DFT results

1. Si3N4 (silicon nitride), primary knock-on nitrogen atom, β-Si3N4 lattice, site off the triad axes, 3-fold coordinated by Si, cell size 182 atoms, temperature 0 K, [-0.28 -0.4 0.68 1] knock-on aimed 27° off a bonded neighbour, N atom at a lateral offset of 0.5 Å and a forward distance of 2.8 Å, one event with 27.1 eV transferred to the struck atom: r2SCAN molecular dynamics potential energy relative to the perfect crystal at 2.33 fs 4.57 eV, potential energy relative to the perfect crystal at 3.51 fs 10.16 eV, potential energy relative to the perfect crystal at 5.44 fs 12.87 eV, potential energy relative to the perfect crystal at 7.92 fs 7.28 eV, potential energy relative to the perfect crystal at 11.44 fs 9.95 eV, potential energy relative to the perfect crystal at 17.18 fs 13.41 eV